Computed values

With DFT-r2SCAN, we obtain for monoclinic SSe3TeZn5 (space group Cm) a hole effective mass (harmonic mean over directions) of 0.440 mₑ, a modulus of rigidity (Hill average) of 29.97 GPa, a VRH Young's modulus of 77.69 GPa, a largest normal-mode wavenumber at the simulation cell's Brillouin-zone center of 306.1 cm⁻¹, a formation energy referenced to the Imm2 phases of Zn5Se4Te and Zn5S4Te of 3.116 meV atom⁻¹ and a Voigt-Reuss-Hill Poisson ratio ν_VRH of 0.296.
Calculations on half-Heusler AsHfRh (space group F-43m) with DFT (LDA) yield a hole effective mass (harmonic mean over directions) of 0.269 mₑ, a modulus of rigidity (Hill average) of 62.23 GPa, a VRH Young's modulus of 167.2 GPa, a single-crystal elastic constant C11 of 238.9 GPa and a single-crystal elastic constant C12 of 147.0 GPa.
Calculations on rhombohedral F6GaIn (space group R-3) with DFT-PBEsol (remark: doubtful) yield a hole effective mass (harmonic mean over directions) of 3.310 mₑ and a Voigt-Reuss-Hill Poisson ratio ν_VRH of 0.075.
Calculations on cubic Br3Ca3P (space group Pm-3m) with DFT-PBEsol yield a hole effective mass (harmonic mean over directions) of 0.377 mₑ, a modulus of rigidity (Hill average) of 25.76 GPa, a VRH Young's modulus of 63.63 GPa, a single-crystal elastic constant C11 of 95.27 GPa and a single-crystal elastic constant C12 of 12.44 GPa.
With AK13, we obtain for CsInTe (space group P3m1) a hole effective mass (harmonic mean over directions) of 1.932 mₑ.
With DFT-PBEsol, we obtain for rhombohedral B2KO6Ta (space group R-3) (remark: doubtful) a hole effective mass (harmonic mean over directions) of 4.405 mₑ.
Calculations on cubic PPdSc (space group F-43m) with WC yield a hole effective mass (harmonic mean over directions) of 0.242 mₑ, a modulus of rigidity (Hill average) of 42.32 GPa, a VRH Young's modulus of 114.5 GPa, a single-crystal elastic constant C11 of 162.1 GPa and a single-crystal elastic constant C12 of 114.2 GPa.
With DFT (LDA), we obtain for rhombohedral Ag2BiCl6Tl (space group R3) (remark: doubtful) a hole effective mass (harmonic mean over directions) of 1.166 mₑ.
With DFT (LDA), we obtain for CsRb2KS2 (space group P-4m2) a hole effective mass (harmonic mean over directions) of 2.263 mₑ.
With mTASK, we obtain for Al4PAs2Sb (space group I-4) a hole effective mass (harmonic mean over directions) of 0.313 mₑ.
With DFT-r2SCAN, we obtain for trigonal BrCaNSr (space group P-3m1) (remark: doubtful) a hole effective mass (harmonic mean over directions) of 4.571 mₑ.
Calculations on orthorhombic AgAlSeTe (space group I212121) with BLYP yield a hole effective mass (harmonic mean over directions) of 0.370 mₑ.
With DFT (LDA), we obtain for RbAgF2 (space group R-3m) (remark: doubtful) a hole effective mass (harmonic mean over directions) of 3.712 mₑ.
With r²SCAN+D3(BJ), we obtain for monoclinic S5Se3Zr4 (space group Pm) a hole effective mass (harmonic mean over directions) of 0.463 mₑ.
With DFT (LDA), we obtain for rhombohedral AuCa2N (space group R3m) a hole effective mass (harmonic mean over directions) of 2.567 mₑ.
Calculations on Pb2MgI6 (space group P-31m) with SCAN+rVV10 yield a hole effective mass (harmonic mean over directions) of 0.633 mₑ.
Calculations on monoclinic CdPb4Se2Te3 (space group C2/m) with BEEF-vdW yield a hole effective mass (harmonic mean over directions) of 0.232 mₑ.
With DFT-r2SCAN, we obtain for orthorhombic AgAuLi2S4Ti (space group I222) a hole effective mass (harmonic mean over directions) of 0.711 mₑ and a largest normal-mode wavenumber at the simulation cell's Brillouin-zone center of 411.6 cm⁻¹.
With mTASK, we obtain for tetragonal CaCu2S4Si (space group I-42m) a hole effective mass (harmonic mean over directions) of 0.930 mₑ.
Calculations on cubic H6Na2Sn (space group Fm-3m) with r²SCAN+SOC yield a hole effective mass (harmonic mean over directions) of 0.678 mₑ.
Calculations on NaRbK2OI2 (space group I4mm) with DFT-PBEsol (remark: doubtful) yield a hole effective mass (harmonic mean over directions) of 1.536 mₑ.
With DFT (LDA), we obtain for trigonal Bi2ClH2I3 (space group P3m1) a hole effective mass (harmonic mean over directions) of 0.149 mₑ.
Calculations on orthorhombic AlCuHg2S2Se2 (space group Fmm2) with DFT-r2SCAN yield a hole effective mass (harmonic mean over directions) of 0.209 mₑ, a largest normal-mode wavenumber at the simulation cell's Brillouin-zone center of 396.8 cm⁻¹ and a formation energy referenced to the I-42m phases of CuHg2AlS4 and CuHg2AlSe4 of 6.705 meV atom⁻¹.
With DFT-r2SCAN, we obtain for trigonal BaTa2O6 (barium metatantalate) (space group P-31m) a hole effective mass (harmonic mean over directions) of 1.109 mₑ.
Calculations on monoclinic Br2ClHRb4 (space group P2/m) with DFT-r2SCAN (remark: doubtful) yield a hole effective mass (harmonic mean over directions) of 4.984 mₑ.
With DFT-PBEsol, we obtain for monoclinic AsBa3ISe2Sr (space group Pm) (remark: doubtful: the gap is so narrow that the bands may be inverted) a hole effective mass (harmonic mean over directions) of 0.370 mₑ.
With r²SCAN+rVV10, we obtain for orthorhombic Al3As5GaTl (space group Imm2) a hole effective mass (harmonic mean over directions) of 0.175 mₑ.
With DFT-PBEsol, we obtain for tetragonal CdGeK2Te4 (space group I-4) a hole effective mass (harmonic mean over directions) of 0.469 mₑ.
Calculations on monoclinic Ba4CuFeO6 (space group C2/m) with DFT-r2SCAN (remark: doubtful) yield a hole effective mass (harmonic mean over directions) of 1.536 mₑ.
With N12, we obtain for CaZnPH (space group R-3m) a hole effective mass (harmonic mean over directions) of 0.295 mₑ.
Calculations on triclinic Au2GeSe2Te2Zn (space group P1) with DFT-PBEsol yield a hole effective mass (harmonic mean over directions) of 0.434 mₑ, a modulus of rigidity (Hill average) of 8.90 GPa, a VRH Young's modulus of 23.84 GPa, a Voigt-Reuss-Hill Poisson ratio ν_VRH of 0.340 and a polycrystalline longitudinal sound velocity of 2.196 km s⁻¹.
Calculations on orthorhombic Cd4S3Te (space group Pmn21) with DFT-r2SCAN yield a hole effective mass (harmonic mean over directions) of 0.377 mₑ and a largest normal-mode wavenumber at the simulation cell's Brillouin-zone center of 282.3 cm⁻¹.